Simulation summary

PET-OMat-S+D3(BJ) (machine-learned potential) run on Ge (P-3m1), Mo substituting for Ge, 1 in 36 finished: substitution energy E_sub = 3.20 eV
r²SCAN run on Sn2GeSiO8 (P2/m) finished: conduction-band effective mass = 0.26 m₀
r²SCAN run on Rh2BaGe2 (I4/mmm), As substitutional on Ge (AsGe), 10% As doping finished: unit cell dimension a = 4.162 angstrom, c-axis lattice parameter = 12.42 angstrom, average distance from the impurity site to the 4 nearest atoms = 2.424 angstrom, change in average atomic volume = 0.594 %
vdW-DF2 run on Au2Y2Si3 (P21/m), neutral antisite Au on the Si sublattice (AuSi) (3-fold site), 28-atom supercell finished: average DOS within approximately ±0.4 eV of the Fermi level = 0.298 states/eV per atom
r2SCAN+D3(BJ)-ATM+SOC run on MgYRh (P31m), Zr substituting for Y, 1 in 9 (remark: doubtful: it includes the strain energy of another functional's geometry) finished: substitution energy E_sub = 0.54 eV
r²SCAN run on MgNi4As2 (P42/mnm), neutral As vacancy, 28-atom cell, from the pure elements finished: E_form = 1.89 eV
r²SCAN run on In6Pd6Ca (Immm), Au substitutional on Pd (AuPd) (site 2 of 2), 16.7% Au doping finished: unit cell dimension a = 5.645 angstrom, lattice parameter b = 9.115 angstrom, c-axis lattice parameter = 9.823 angstrom, average distance from the impurity site to the 10 nearest atoms = 2.874 angstrom, change in average atomic volume = 1.676 %
GGA-PBEsol run on Ga4Ti2La (100) surface (I4/mmm), 13.7 Å thin film finished: average DOS within approximately ±0.2 eV of the Fermi level = 1.027 states/eV per atom
GGA-PBEsol run on Ni2PdPt (R3m) finished: longitudinal wave velocity of the polycrystalline aggregate = 5.067 km s⁻¹, polycrystalline transverse sound velocity = 2.551 km s⁻¹, Debye temperature derived from elastic moduli = 363.2 K
r²SCAN run on NiIr9Fe2 (P4/mmm), neutral missing Ni atom (VNi), 48-atom supercell, referenced to the pure elements (remark: doubtful: the cells may be in different spin or electronic states, so their differences needn't come from the stated change) finished: E_form = -3.61 eV
HISS run on Ir4CuAuZn6 (C2/m) finished: average DOS within approximately ±0.4 eV of the Fermi level = 0.152 states/eV per atom, max. Γ phonon freq. (computed cell) = 254.9 cm^-1
r²SCAN run on AlY6Sb2 (P-62m), neutral C at an interstitial site (C_{i}), 27-atom supercell, referenced to the pure elements finished: E_form = -0.87 eV
M06-SX run on rock-salt HfN (Fm-3m), Sb substituting for Hf, 1 in 27 finished: average DOS within approximately ±0.4 eV of the Fermi level = 0.218 states/eV per atom
GGA-PBEsol run on Bi2GaZr6 (10-10) surface (P-62m), 6.6 Å thin film finished: calculated E_g = 0.00 eV
HSE run on IrGe4 (P3121), Au substitutional on Ge (AuGe) (site 1 of 3), on 1 of 24 sublattice sites finished: average DOS within approximately ±0.4 eV of the Fermi level = 0.204 states/eV per atom
GGA-PBEsol run on MgCu3Zn2 (P63/mmc) finished: average DOS within approximately ±0.4 eV of the Fermi level = 0.247 states/eV per atom